First-principles data

[DD-PBE0 on HSE06 geometries] monoclinic HfO2, Rh interstitial, charge +2, spin 1/2, about Ci symmetry: total spin population on the Hf atoms = 0.00 electrons, total spin population on the O atoms = 0.19 electrons, total spin population on the Rh atoms = 0.81 electrons